Computed values

bare TiN(100), Cl atom (bonded to Al, and to Ti of the surface; one of 2 alike) of intact adsorbed AlMeCl2, coverage 0.86 per nm²
functional: r²SCAN ΔSCF on r²SCAN+rVV10 geometries
remark: its lab check passed, but had no case like this
Cl 2p3/2 BE (vs. E_F, one-point calibration to experiment): 200.15 eV

hydroxylated monoclinic HfO₂ (001) facet with 7.6 μ-OH groups per nm², Cl atom (in Cl2HHfO; bonded to Hf; one of 2 alike) of the adsorbed product of the step O-HfCl3* + H2O → O-HfCl2(OH)* + HCl (earlier: HfCl4 binds at O-H and loses Cl as HCl), adsorbate coverage of 0.95 per nm²
functional: r²SCAN ΔSCF on r²SCAN+rVV10 geometries
remark: its lab check passed, but had no case like this; the product may have lower forms
binding energy E_b of the chlorine 2p3/2 level with respect to the vacuum level of the surface without adsorbates (calibrated to one measured line): 203.40 eV